crystal; space group; case; functional; remark; result
amorphous InGaZnO4 (cooled at 3 K/ps); -; "Zn atom (bonded to 3 O; to 4 O without the defect; 1.38 Å from the defect) at an O vacancy (charge 0; the missing O was bonded to 2 Ga and 1 Zn; nearest metals Zn at 1.4 Å, Ga at 1.6 Å, Ga at 2.6 Å, Ga at 3.2 Å and Zn at 3.5 Å)"; LAK on r2SCAN geometries; "such values missed their lab check; a learned potential made the glass; the sign means little, as η is near 1"; ⁶⁷Zn NMR quadrupolar coupling parameter C_Q -9.2 MHz
monoclinic HfO2; P21/c; Tc on Hf's site, net spin 1 μB at charge +2 and 2 μB at charge +1; DD-r2SCAN; "the host also self-traps holes; such barriers missed their lab check, and real ones can be far lower"; "hole capture barrier E_b (classical, CCD, initial charge state q = +1) 0.03 eV; Marcus barrier for valence-band hole capture by the +1 charge state 0.02 eV"
bare Cu(111); -; "C atom (bonded to H and 2 C; one of 2 alike) of intact adsorbed thiophene, coverage 1.14 per nm²"; PBEsol ΔSCF on r2SCAN+rVV10 geometries; not checked against measurements; core-level C 1s binding-energy shift (relative to C bonded to H and 2 C in gaseous thiophene, after adding the adsorbate-free surface's work function) -0.95 eV
CaZn2Si2; I4/mmm; r2SCAN structure; PBEsol + Boltzmann transport with a constant relaxation time; "the same calculation in r2SCAN missed its lab check on Hall coefficients for a constant mean free path; a component's sign depends on the scattering that is assumed"; "initial slope dρ_H/dB of the ordinary Hall resistivity for B ∥ a at 295 K (negative if electron-like) 3.15 ×10⁻¹⁰ m³/C; low-field ordinary Hall coefficient R_H at 295 K for B ∥ c 1.12 ×10⁻¹⁰ m³/C; direction-averaged initial slope dρ_H/dB of the ordinary Hall resistivity at 295 K (negative if electron-like) 2.47 ×10⁻¹⁰ m³/C"
tetragonal tin monoxide; -; As_i; HSE; "a lower state may be missing; this method missed its lab check"; "highest thermodynamically stable charge state 0.00 e; lowest stable charge state -1 e"
4H-silicon carbide; P63mc, #186; H_i–Be_Si, quasi-cubic (k) Si site, total magnetic moment 1 μB for q = 0 and 0 μB for q = -1, metastable configuration for q = -1; HISS + one-dimensional multiphonon theory with HSE06 coupling; "from an extrapolated curve; near or past the s-wave limit, so it only shows fast capture; such values missed their lab check badly, and real capture can be far faster"; direct nonradiative multiphonon hole capture cross section at T = 300 K, initial charge state -1 3.2e-12 cm²
methylated amorphous SiO2 with 2.8 Si-CH3/nm² and 1.4 OH/nm² (model of SiOCH); -; reaction O-H* + RuO4 → O-RuO3(OH)*, 1.45 nm² of surface per supercell; r2SCAN+rVV10; "not checked against measurements; one patch of a glass that a learned potential made; the slab may have a lower form"; E(adsorbed products) − E(separated reactants) 0.54 eV
Zn–Zn pair (neutral atoms, isolated); -; screened-to-unscreened ratio of the internuclear potential, for the lowest state found; scalar-relativistic r2SCAN; not checked against measurements; "screening function at r = 2 Å 0.000211; screening function at r = 2.2 Å 9.14e-05; screening function at r = 2.4 Å 3.09e-05; screening function at r = 2.6 Å 1.67e-06; screening function at r = 2.8 Å -1.09e-05"
intermediate in the aqueous cleavage of the Si-O bond of Si(NHSiH3)2(OH)-OSiH3 (a cluster model of silicon oxynitride) by HF2⁻; -; "3 further explicit waters, etchant at 1 mol/L, associative path; at this point: adduct"; ωB97M-V/SMD//B3LYP-D4; -; "Si-O Wiberg bond order (bond to the leaving group) 0.51; net atomic charge of the silicon centre from intrinsic atomic orbitals 1.81 e; net atomic charge of the leaving O from IAO population analysis -1.02 e; Wiberg index of the Si–F bond just formed 0.43"
the aqueous cleavage of the Si-O bond of Si(OH)3-OTi(OH)3 (a cluster model of a silicate of Ti) by F⁻; -; 3 further explicit waters, etchant at 1 mol/L, associative path; LC-ωPBE-D3(BJ)/SMD//B3LYP-D4; "this method missed its lab check; the change with temperature is unreliable; the metal has fewer neighbors than in many solids, so may react far more easily than its film; the metal may hold too few waters; forms with a further bridge, which can be much lower, were left out"; log10(k_Eyring/s⁻¹) per bond at 80 °C with 1 mol/L etchant 3.6
the reaction BN* → B* + N* on Al-terminated RuAl(100); -; -; optB88-vdW//rev-vdW-DF2; the same calculation in rev-vdW-DF2 missed its lab check; activation energy (E_a) relative to the adsorbed reactant state 2.28 eV
hexagonal La2O3; P-3m1; interstitial Sn, in the lowest form on its migration path; HSE; not checked against measurements; relaxation volume in charge state 0 40.9 Å³
polar orthorhombic zirconium dioxide; -; Ge_Zr, chemical potentials referenced to the elemental phases; rev-vdW-DF2 with HSE06 band edges; not checked against measurements; "defect formation enthalpy with the Fermi energy at midgap 6.64 eV; stable charge state q at midgap E_F 0.00 e"
one Bi atom on substrate-free monolayer 1H-MoS2 with an isolated O_S point defect in the top S sublayer; -; -; HSE06+rVV10 on r2SCAN+rVV10 geometries; the same calculation in r2SCAN+rVV10 missed its lab check; "E_b at the lowest-energy site, relative to the free atom (positive = bound) 0.49 eV; ΔE_TS for atom permeation, referenced to the gas-phase atom 6.12 eV; energy at the most stable site relative to an adatom on the pristine sheet -0.12 eV; ΔE_TS for passing through the sheet (ref. adatom on pristine sheet) 6.49 eV"
beta-silicon nitride; -; Cr_Si, charge -2, spin 2, about Cs symmetry, nucleus: Si with 4 N at 1.64 to 1.76 Å, 2.93 Å from the atom with the most spin, mean of 2 alike; PBEsol on HSE06 geometries; the isotropic part lacks core polarization; "isotropic hyperfine interaction with the ²⁹Si nucleus -8.46 MHz; anisotropic ²⁹Si hyperfine constant b (A∥ = a + 2b) -0.54 MHz"
In-Ga-Zn oxide (amorphous, 1:3:6 metal atomic ratio); -; O atom (of those within 4 Å) whose 1s level changes most at an O vacancy (charge 0); r²SCAN; "such values missed their lab check; a learned potential made the glass; some sites may ionize in a larger cell; some sites include a lasting rearrangement of the glass"; "¹⁷O C_Q magnitude (mean of 17 sites) 3.96 MHz; smallest magnitude of C_Q = e²qQ/h for ¹⁷O among 17 sites 1.81 MHz; largest absolute ¹⁷O NQCC (C_Q) of 17 oxygen sites 5.76 MHz; 1σ dispersion in the magnitude of C_Q (e²qQ/h) for ¹⁷O over 17 sites 1.21 MHz; ¹⁷O C_Q magnitude (mean of the 3 sites with 2 Ga and 1 Zn neighbors) 5.07 MHz; ¹⁷O C_Q magnitude (mean of the 6 sites with 1 Ga and 3 Zn neighbors) 3.42 MHz"